Calculated properties

At the r2SCAN level, Mg at the Σ5 (310)[001] symmetric tilt grain boundary of Cu (fcc) (substitutional (Cu replaced), solute loading 2.47 atoms per nm²) shows a nearest-neighbor Mg-Cu distance (shortest) of 2.68 Å, a Bader partial charge on the Mg solute of 1.60 e and an additional expansion perpendicular to the boundary plane vs. the clean boundary of 0.09 Å.
According to PBE0-D3(BJ)//ωB97X-D3(BJ), the gas-phase dissociative ionization e⁻ + InHMe → InH⁺ + CH3 + 2 e⁻ (remark: not checked against measurements) has a 0 K thermochemical limit for the reaction of 9.07 eV.
At the PBE0-D3(BJ) on r²SCAN+rVV10 geometries level, the reaction Si-N + HF → Si-F + H-N of one molecule with one Si-N bond in hydrogenated amorphous silicon carbonitride (SiCN:H) with 21% H (modelled as Si46N32C26H28) (at one 1.79 Å bond picked as typical, with the attacked Si bonded to 3 N and 1 C, and the leaving N to 3 Si at angles of 116° and 120° to the bond) (remark: the glass is a bond-switching model; this glass's gap and easiest reactions may be those of defects; the attacked bond doesn't fully break) shows a calculated band gap Eg of the simulation cell (Γ point, product) of 4.66 eV.
According to LDA, layered perovskite Sr₃Ti₂O₇ (Ruddlesden-Popper) with 1 La in place of Sr and 1 Sc in place of Ti for every 2 formula units (lowest arrangement found, stress-free, space group P1, the ideal Ruddlesden-Popper cell's axes a ≤ b) (remark: not checked against measurements; the cell is polar, so this may be a frozen ferroelectric's response; includes local shifts around the defects) has a point-charge polarization with formal ionic charges of 11.3 μC cm⁻².
At the r2SCAN level, Al-doped Ge (Fd-3m, 2.0×10²⁰ cm⁻³, 0.463 at.% substitutional Al) (non-SOC calculation, ordered array of neutral impurities, host at its undoped r2SCAN lattice constants, conduction band edge defined at L) (remark: the same calculation in HSE06 missed its lab check; the band edge that is followed isn't the host's outermost in this method) shows a calculated Δ(EC − EV) of the pristine host with the same density p of jellium-compensated holes of 0.002 eV.
At the HSE06 level, a defect pair of a Si-on-C antisite defect and a C vacancy defect in 4H-silicon carbide (P6₃mc) (4H polytype, charge -1, spin 1/2, on the quasi-cubic site of C and the quasi-cubic site of C, about C1 symmetry, nucleus: C with 4 Si at 1.86 to 1.92 Å, 4.77 Å from the atom with the most spin) shows a smallest-magnitude principal component of the carbon-13 HFC tensor of 8.67 MHz, a ¹³C hyperfine principal value A2 (intermediate in magnitude) of 9.05 MHz, a principal ¹³C hyperfine coupling constant of largest magnitude of 17.9 MHz and a core-polarization contribution to the ¹³C isotropic hyperfine coupling constant of -3.02 MHz.
According to rev-vdW-DF2, the O-transfer step from adsorbed HCOO to the Ir(111) surface, HCOO* → HCO* + O* has a dTS(O-C), breaking bond of 1.73 Å, an imaginary frequency of the transition state (magnitude, rigid slab) of 373 cm^-1, a net Bader charge on the adsorbate in the activated complex of -0.84 e and a ZPE correction to Ea,fwd of -0.08 eV.
At the HSE06-D3//r²SCAN+rVV10 level, ZnEt2 adsorbed on bare In0.5Ga0.5As(110) (non-dissociative adsorption, θ = 0.51 nm⁻²) (remark: the same calculation in r2SCAN+rVV10 missed its lab check; the alloy is an ordered stand-in) shows an E_ads (negative for stable adsorption) of -1.32 eV.